Simulation summary

Crystal, Space group, Functional, Mixing energy relative to AuRhGeS4 and AuRhGeSe4 in the Imma structure [meV per atom]
Au2Rh2Ge2Se5S3, Cm, PBEsol, 9.756
monoclinic Au2 Ge2 Rh2 S1 Se7, Cm, PBEsol, 4.883